Computed values

[r2SCAN+rVV10] La5BiSe4 (space group Immm) (remark: metallic, and in good metals electrons carry most of the heat): Pugh's ductility index (B/G) = 1.98, longitudinal sound velocity = 4.13 km/s, transverse speed of sound = 2.27 km/s, average elastic wave velocity v_m = 2.53 km/s, Debye temperature (Θ_D) = 243 K, minimal lattice thermal conductivity (k_min) = 0.50 W/(m K)
[r²SCAN] Sr3Ni4In2 (space group C2/m): density of states at the Fermi level = 0.69 per eV per atom
[r2SCAN+rVV10 shifted to the HSE06 gap] K2AuSb (space group Cmcm): refractive index along the a axis at 589 nm = 2.71, b-axis refractive index at 589 nm = 4.25, c-axis refractive index at 589 nm = 3.79
[HSE06] MnGe4Se5 (space group I4): computed energy gap = 1.1 eV
[r²SCAN] Mo3Fe (space group Cmmm): net magnetic moment μ = 0.0 μ_B/atom
[r2SCAN+rVV10] KPmSe2 (space group R-3m): V/N = 30 Å³/atom
[r2SCAN+U] Ca2TaWO6 (space group P2_1/m): W-site μ_spin magnitude (incl. SOC) = 1.33 Bohr magnetons
[HSE06] InTaF6 (space group Fm-3m): computed lowest direct bandgap = 4.89 eV, computed SOC-corrected band gap = 4.78 eV, computed lowest direct energy gap with spin–orbit effects = 4.78 eV
[r2SCAN+U shifted to the HSE06 gap] Pb2BiFeO6 (space group C2/m): computed absorption threshold measured from the band-gap energy = 0.28 eV, direct optical absorption onset E_onset at 10 μm⁻¹ = 2.62 eV, 589 nm absorption coefficient due to k-conserving transitions = 0.82 per μm, theoretical maximum power conversion efficiency of a 0.5 μm thick solar cell from direct absorption = 17.0 %
[r²SCAN] LaAu3Al7 (space group R-3c): Fermi-level DOS projected onto La 5d orbitals (per eV per La atom) = 0.30, Fermi-level DOS projected onto La 4f orbitals (per eV per La atom) = 0.055, Fermi-level DOS projected onto Au 5d orbitals (per eV per Au atom) = 0.037, Fermi-level DOS projected onto Al 3p orbitals (per eV per Al atom) = 0.16
[r²SCAN] Pt4CuZn8 (space group Pmm2): ε_1 at 633 nm = -8.8, imaginary part of the relative permittivity at 633 nm = 15
[r²SCAN] Sr2Zn4GaSn3 (space group P-4m2): average QTAIM charge of Sr = 1.39 e, average QTAIM charge of Zn = -0.13 e, average QTAIM charge of Ga = -0.33 e, average QTAIM charge of Sn = -0.64 e
[r2SCAN shifted to the HSE06 gap] SrCuSbS3 (space group P2_1/m): n(589 nm) at 27° from the a axis = 3.04, b-axis refractive index at 589 nm = 3.24, principal index of refraction at λ = 589 nm with vibration direction 40° from c = 3.27
[r2SCAN+U] Li4FeSiO6 (space group C2): net magnetic moment μ = 0.0 μ_B/atom
[r2SCAN+rVV10 shifted to the HSE06 gap] RbNaReBr6 (space group P-31c): direct optical absorption onset E_onset at 1 μm⁻¹ = 3.06 eV, computed absorption threshold measured from the band-gap energy = 0.13 eV, direct optical absorption onset E_onset at 10 μm⁻¹ = 3.17 eV, 589 nm absorption coefficient due to k-conserving transitions = 0.00 per μm, theoretical maximum power conversion efficiency of a 0.5 μm thick solar cell from direct absorption = 2.5 %
[r²SCAN] Sc3Mn2Si3 (space group Cmcm): average QTAIM charge of Sc = 1.51 e, average QTAIM charge of Mn = -0.04 e, average QTAIM charge of Si = -1.49 e